DFT results

binary-encounter-Bethe (BEB) theory on Hartree-Fock orbitals with an ωB97M-V threshold predicts that gaseous MoO2Cl(OtBu) (name: (tert-butoxo)chlorodioxomolybdenum) (remark: not checked against measurements; Hartree-Fock's electronic state may differ from DFT's) has an ionization rate constant Kiz for Maxwellian electrons at Te = 2 eV of 1.5e-16 m³/s, an ionization rate constant Kiz for Maxwellian electrons at Te = 3 eV of 1.8e-15 m³/s, an ionization rate constant Kiz for Maxwellian electrons at Te = 5 eV of 1.6e-14 m³/s and an ionization rate constant Kiz for Maxwellian electrons at Te = 10 eV of 1.1e-13 m³/s.

binary-encounter-Bethe (BEB) theory on Hartree-Fock orbitals with an ωB97M-V threshold gives gaseous ZnMeBr (name: bromo(methyl)zinc) (remark: not checked against measurements) an ionization rate constant Kiz for Maxwellian electrons at Te = 2 eV of 3.5e-16 m³/s, an ionization rate constant Kiz for Maxwellian electrons at Te = 3 eV of 2.8e-15 m³/s, an ionization rate constant Kiz for Maxwellian electrons at Te = 5 eV of 1.7e-14 m³/s and an ionization rate constant Kiz for Maxwellian electrons at Te = 10 eV of 7.9e-14 m³/s.

binary-encounter-Bethe (BEB) theory on Hartree-Fock orbitals with an ωB97M-V threshold predicts that gaseous Fe(CO)5 (name: pentacarbonyliron) (remark: not checked against measurements; its ionization threshold is unsure; Hartree-Fock's electronic state may differ from DFT's) has an ionization rate constant Kiz for Maxwellian electrons at Te = 2 eV of 3.4e-16 m³/s, an ionization rate constant Kiz for Maxwellian electrons at Te = 3 eV of 2.1e-15 m³/s, an ionization rate constant Kiz for Maxwellian electrons at Te = 5 eV of 1.3e-14 m³/s and an ionization rate constant Kiz for Maxwellian electrons at Te = 10 eV of 7.5e-14 m³/s.

binary-encounter-Bethe (BEB) theory on Hartree-Fock orbitals with an ωB97M-V threshold gives gaseous tfac (name: the neutral radical of the trifluoroacetylacetonato ligand) (remark: not checked against measurements) an ionization rate constant Kiz for Maxwellian electrons at Te = 2 eV of 7.6e-17 m³/s, an ionization rate constant Kiz for Maxwellian electrons at Te = 3 eV of 8.8e-16 m³/s, an ionization rate constant Kiz for Maxwellian electrons at Te = 5 eV of 8.2e-15 m³/s and an ionization rate constant Kiz for Maxwellian electrons at Te = 10 eV of 6e-14 m³/s.

binary-encounter-Bethe (BEB) theory on Hartree-Fock orbitals with an ωB97M-V threshold gives gaseous Rh(acac)(chd) (name: (acetylacetonato)(1,3-cyclohexadiene)rhodium) (remark: not checked against measurements; Hartree-Fock's electronic state may differ from DFT's) an ionization rate constant Kiz for Maxwellian electrons at Te = 2 eV of 1.2e-15 m³/s, an ionization rate constant Kiz for Maxwellian electrons at Te = 3 eV of 7.8e-15 m³/s, an ionization rate constant Kiz for Maxwellian electrons at Te = 5 eV of 4.5e-14 m³/s and an ionization rate constant Kiz for Maxwellian electrons at Te = 10 eV of 2.2e-13 m³/s.

binary-encounter-Bethe (BEB) theory on Hartree-Fock orbitals with an ωB97M-V threshold gives gaseous GaMeBr (name: bromo(methyl)gallium) (remark: not checked against measurements) an ionization rate constant Kiz for Maxwellian electrons at Te = 2 eV of 4.8e-16 m³/s, an ionization rate constant Kiz for Maxwellian electrons at Te = 3 eV of 3.2e-15 m³/s, an ionization rate constant Kiz for Maxwellian electrons at Te = 5 eV of 1.8e-14 m³/s and an ionization rate constant Kiz for Maxwellian electrons at Te = 10 eV of 8.2e-14 m³/s.

binary-encounter-Bethe (BEB) theory on Hartree-Fock orbitals with an ωB97M-V threshold predicts that gaseous BEtCl2 (name: dichloro(ethyl)borane) (remark: not checked against measurements) has an ionization rate constant Kiz for Maxwellian electrons at Te = 2 eV of 1.9e-16 m³/s, an ionization rate constant Kiz for Maxwellian electrons at Te = 3 eV of 1.9e-15 m³/s, an ionization rate constant Kiz for Maxwellian electrons at Te = 5 eV of 1.5e-14 m³/s and an ionization rate constant Kiz for Maxwellian electrons at Te = 10 eV of 8.6e-14 m³/s.

binary-encounter-Bethe (BEB) theory on Hartree-Fock orbitals with an ωB97M-V threshold gives gaseous SnHF2 (name: difluorohydridotin) (remark: not checked against measurements) an ionization rate constant Kiz for Maxwellian electrons at Te = 2 eV of 8.4e-17 m³/s, an ionization rate constant Kiz for Maxwellian electrons at Te = 3 eV of 7.1e-16 m³/s, an ionization rate constant Kiz for Maxwellian electrons at Te = 5 eV of 5.1e-15 m³/s and an ionization rate constant Kiz for Maxwellian electrons at Te = 10 eV of 3.1e-14 m³/s.

binary-encounter-Bethe (BEB) theory on Hartree-Fock orbitals with an ωB97M-V threshold gives gaseous IrO2H (name: hydridodioxoiridium) (remark: not checked against measurements; Hartree-Fock's electronic state may differ from DFT's) an ionization rate constant Kiz for Maxwellian electrons at Te = 2 eV of 6.8e-17 m³/s, an ionization rate constant Kiz for Maxwellian electrons at Te = 3 eV of 7.4e-16 m³/s, an ionization rate constant Kiz for Maxwellian electrons at Te = 5 eV of 6.2e-15 m³/s and an ionization rate constant Kiz for Maxwellian electrons at Te = 10 eV of 4e-14 m³/s.

binary-encounter-Bethe (BEB) theory on Hartree-Fock orbitals with an ωB97M-V threshold gives gaseous Mo(acac)2 (name: bis(acetylacetonato)molybdenum) (remark: not checked against measurements; Hartree-Fock's electronic state may differ from DFT's) an ionization rate constant Kiz for Maxwellian electrons at Te = 2 eV of 1.2e-15 m³/s, an ionization rate constant Kiz for Maxwellian electrons at Te = 3 eV of 7.5e-15 m³/s, an ionization rate constant Kiz for Maxwellian electrons at Te = 5 eV of 4.2e-14 m³/s and an ionization rate constant Kiz for Maxwellian electrons at Te = 10 eV of 2.1e-13 m³/s.

binary-encounter-Bethe (BEB) theory on Hartree-Fock orbitals with an ωB97M-V threshold predicts that gaseous Mo(NMe2) (name: (dimethylamido)molybdenum) (remark: not checked against measurements; Hartree-Fock's electronic state may differ from DFT's) has an ionization rate constant Kiz for Maxwellian electrons at Te = 2 eV of 1.8e-15 m³/s, an ionization rate constant Kiz for Maxwellian electrons at Te = 3 eV of 7.8e-15 m³/s, an ionization rate constant Kiz for Maxwellian electrons at Te = 5 eV of 3.3e-14 m³/s and an ionization rate constant Kiz for Maxwellian electrons at Te = 10 eV of 1.2e-13 m³/s.

binary-encounter-Bethe (BEB) theory on Hartree-Fock orbitals with an ωB97M-V threshold predicts that gaseous ZrCp(NMe2) (name: (cyclopentadienyl)(dimethylamido)zirconium) (remark: not checked against measurements; Hartree-Fock's electronic state may differ from DFT's) has an ionization rate constant Kiz for Maxwellian electrons at Te = 2 eV of 3e-15 m³/s, an ionization rate constant Kiz for Maxwellian electrons at Te = 3 eV of 1.3e-14 m³/s, an ionization rate constant Kiz for Maxwellian electrons at Te = 5 eV of 5.2e-14 m³/s and an ionization rate constant Kiz for Maxwellian electrons at Te = 10 eV of 2e-13 m³/s.

binary-encounter-Bethe (BEB) theory on Hartree-Fock orbitals with an ωB97M-V threshold gives gaseous SiF4(NMe3) (name: tetrafluoro(trimethylamine)silicon) (remark: not checked against measurements) an ionization rate constant Kiz for Maxwellian electrons at Te = 2 eV of 7.1e-17 m³/s, an ionization rate constant Kiz for Maxwellian electrons at Te = 3 eV of 9.1e-16 m³/s, an ionization rate constant Kiz for Maxwellian electrons at Te = 5 eV of 9.1e-15 m³/s and an ionization rate constant Kiz for Maxwellian electrons at Te = 10 eV of 6.9e-14 m³/s.

binary-encounter-Bethe (BEB) theory on Hartree-Fock orbitals with an ωB97M-V threshold predicts that gaseous In(vinyl)3 (name: trivinylindium) (remark: not checked against measurements) has an ionization rate constant Kiz for Maxwellian electrons at Te = 2 eV of 7.4e-16 m³/s, an ionization rate constant Kiz for Maxwellian electrons at Te = 3 eV of 5.2e-15 m³/s, an ionization rate constant Kiz for Maxwellian electrons at Te = 5 eV of 3e-14 m³/s and an ionization rate constant Kiz for Maxwellian electrons at Te = 10 eV of 1.4e-13 m³/s.

binary-encounter-Bethe (BEB) theory on Hartree-Fock orbitals with an ωB97M-V threshold predicts that gaseous TaF3 (name: tantalum trifluoride) (remark: not checked against measurements; Hartree-Fock's electronic state may differ from DFT's) has an ionization rate constant Kiz for Maxwellian electrons at Te = 2 eV of 3.6e-16 m³/s, an ionization rate constant Kiz for Maxwellian electrons at Te = 3 eV of 2e-15 m³/s, an ionization rate constant Kiz for Maxwellian electrons at Te = 5 eV of 9.5e-15 m³/s and an ionization rate constant Kiz for Maxwellian electrons at Te = 10 eV of 4.3e-14 m³/s.

binary-encounter-Bethe (BEB) theory on Hartree-Fock orbitals with an ωB97M-V threshold predicts that gaseous SnMe3(dmp) (name: (3-dimethylaminopropyl)trimethyltin) (remark: not checked against measurements) has an ionization rate constant Kiz for Maxwellian electrons at Te = 2 eV of 7.7e-16 m³/s, an ionization rate constant Kiz for Maxwellian electrons at Te = 3 eV of 5.8e-15 m³/s, an ionization rate constant Kiz for Maxwellian electrons at Te = 5 eV of 3.7e-14 m³/s and an ionization rate constant Kiz for Maxwellian electrons at Te = 10 eV of 1.9e-13 m³/s.

binary-encounter-Bethe (BEB) theory on Hartree-Fock orbitals with an ωB97M-V threshold gives gaseous IrO2F2 (name: difluorodioxoiridium) (remark: not checked against measurements; its ionization threshold is unsure; Hartree-Fock's electronic state may differ from DFT's) an ionization rate constant Kiz for Maxwellian electrons at Te = 2 eV of 3.4e-17 m³/s, an ionization rate constant Kiz for Maxwellian electrons at Te = 3 eV of 4.3e-16 m³/s, an ionization rate constant Kiz for Maxwellian electrons at Te = 5 eV of 4.4e-15 m³/s and an ionization rate constant Kiz for Maxwellian electrons at Te = 10 eV of 3.4e-14 m³/s.

binary-encounter-Bethe (BEB) theory on Hartree-Fock orbitals with an ωB97M-V threshold predicts that gaseous AsBr2 (name: arsenic dibromide) (remark: not checked against measurements) has an ionization rate constant Kiz for Maxwellian electrons at Te = 2 eV of 4.6e-16 m³/s, an ionization rate constant Kiz for Maxwellian electrons at Te = 3 eV of 3.5e-15 m³/s, an ionization rate constant Kiz for Maxwellian electrons at Te = 5 eV of 2.1e-14 m³/s and an ionization rate constant Kiz for Maxwellian electrons at Te = 10 eV of 9.6e-14 m³/s.

binary-encounter-Bethe (BEB) theory on Hartree-Fock orbitals with an ωB97M-V threshold predicts that gaseous Ta(CH2Ph)Cl4 (name: (benzyl)tetrachlorotantalum) (remark: not checked against measurements; Hartree-Fock's electronic state may differ from DFT's) has an ionization rate constant Kiz for Maxwellian electrons at Te = 2 eV of 6.6e-16 m³/s, an ionization rate constant Kiz for Maxwellian electrons at Te = 3 eV of 5.5e-15 m³/s, an ionization rate constant Kiz for Maxwellian electrons at Te = 5 eV of 3.7e-14 m³/s and an ionization rate constant Kiz for Maxwellian electrons at Te = 10 eV of 2e-13 m³/s.

binary-encounter-Bethe (BEB) theory on Hartree-Fock orbitals with an ωB97M-V threshold gives gaseous HfI(NMe2) (name: (dimethylamido)iodohafnium) (remark: not checked against measurements; Hartree-Fock's electronic state may differ from DFT's) an ionization rate constant Kiz for Maxwellian electrons at Te = 2 eV of 1.6e-15 m³/s, an ionization rate constant Kiz for Maxwellian electrons at Te = 3 eV of 8.5e-15 m³/s, an ionization rate constant Kiz for Maxwellian electrons at Te = 5 eV of 3.9e-14 m³/s and an ionization rate constant Kiz for Maxwellian electrons at Te = 10 eV of 1.6e-13 m³/s.

binary-encounter-Bethe (BEB) theory on Hartree-Fock orbitals with an ωB97M-V threshold gives gaseous V(iPr)Cl3 (name: trichloro(isopropyl)vanadium) (remark: not checked against measurements; Hartree-Fock's electronic state may differ from DFT's) an ionization rate constant Kiz for Maxwellian electrons at Te = 2 eV of 5.6e-16 m³/s, an ionization rate constant Kiz for Maxwellian electrons at Te = 3 eV of 4.2e-15 m³/s, an ionization rate constant Kiz for Maxwellian electrons at Te = 5 eV of 2.7e-14 m³/s and an ionization rate constant Kiz for Maxwellian electrons at Te = 10 eV of 1.4e-13 m³/s.

binary-encounter-Bethe (BEB) theory on Hartree-Fock orbitals with an ωB97M-V threshold gives gaseous MoO2Cl2(py) (name: dichlorodioxo(pyridine)molybdenum) (remark: not checked against measurements; Hartree-Fock's electronic state may differ from DFT's) an ionization rate constant Kiz for Maxwellian electrons at Te = 2 eV of 3.1e-16 m³/s, an ionization rate constant Kiz for Maxwellian electrons at Te = 3 eV of 3.1e-15 m³/s, an ionization rate constant Kiz for Maxwellian electrons at Te = 5 eV of 2.4e-14 m³/s and an ionization rate constant Kiz for Maxwellian electrons at Te = 10 eV of 1.4e-13 m³/s.

binary-encounter-Bethe (BEB) theory on Hartree-Fock orbitals with an ωB97M-V threshold gives gaseous InCl2(PH3) (name: dichloro(phosphine)indium) (remark: not checked against measurements) an ionization rate constant Kiz for Maxwellian electrons at Te = 2 eV of 5.1e-16 m³/s, an ionization rate constant Kiz for Maxwellian electrons at Te = 3 eV of 3.8e-15 m³/s, an ionization rate constant Kiz for Maxwellian electrons at Te = 5 eV of 2.3e-14 m³/s and an ionization rate constant Kiz for Maxwellian electrons at Te = 10 eV of 1.1e-13 m³/s.

binary-encounter-Bethe (BEB) theory on Hartree-Fock orbitals with an ωB97M-V threshold predicts that gaseous TaF5(NMe3) (name: pentafluoro(trimethylamine)tantalum) (remark: not checked against measurements; Hartree-Fock's electronic state may differ from DFT's) has an ionization rate constant Kiz for Maxwellian electrons at Te = 2 eV of 6.8e-17 m³/s, an ionization rate constant Kiz for Maxwellian electrons at Te = 3 eV of 9.1e-16 m³/s, an ionization rate constant Kiz for Maxwellian electrons at Te = 5 eV of 9.5e-15 m³/s and an ionization rate constant Kiz for Maxwellian electrons at Te = 10 eV of 7.4e-14 m³/s.